[PBE+D3(BJ)] PbCsI2Cl (P4/mmm): conduction-band effective mass = 0.17 m₀
[r2SCAN+D3(BJ)] Al2GaIn3N6 (P3m1), silicon incorporated on the nitrogen sublattice (next to 3 Al and 1 In), 1-in-18 replacement: calculated largest energy gap near the Fermi level = 0.327 eV, calculated energy gap between occupied and unoccupied states = 0.000 eV